First-principles data

When the first transition state in the aqueous oxidation of the Si-Si bond of Si(SiH3)2(OH)-SiH3 (a cluster model of silicon) by HO2⁻ (6 further explicit waters, etchant at 1 mol/L, multistep oxidation; at this point: Si-O forms) is calculated with B3LYP-D4/C-PCM, the silicon–silicon separation along the bond to the leaving group is 2.350 Å, the magnitude of the unstable-mode frequency is 99 cm⁻¹, the Si-O distance (forming bond) is 2.285 Å and the angle θ between the incipient bond and the bond to the leaving group (LG) is 82 °.

We ran PBEsol on HSE06 geometries on Mo on Hf's site in monoclinic HfO2 (P21/c) (charge -3, spin 1/2, about C1 symmetry, nucleus: Hf with 7 O at 2.04 to 2.26 Å, 3.82 Å from the atom with the most spin) (remark: this charge is never the stable one) and found that its spin-up minus spin-down electron count in the atom's Voronoi cell is 0.004 electrons.

We ran harmonic transition-state theory on r2SCAN+rVV10//rev-vdW-DF2 on the elementary step cyclo[CH(O)CHCHCHCHCH]* + O* -> cyclo[CCHCH(O)CHCHCH]* + OH* on the Rh(211) surface (remark: the same calculation in rev-vdW-DF2 missed its lab check on barriers; the slab's lower magnetic state isn't used) and found that its log10 k_b (s⁻¹ per site, unit coverages) at 300 °C is 4.9.

When the gas-phase reaction Hf(N(CH3)2)3Cp + cyclo[NHSiH2NHSiH2] → Hf(cyclo[NSiH2NHSiH2])(N(CH3)2)3 + CpH (second reactant: a molecular model of a silazane ring of two Si; surface modeled: silicon nitride) is calculated with PW6B95-D3(BJ)//ωB97X-D3(BJ) (remark: not checked against measurements; a structure keeps a stray imaginary mode), the activation enthalpy at 298 K relative to the separated reactants on the singlet surface is 97.5 kJ mol⁻¹.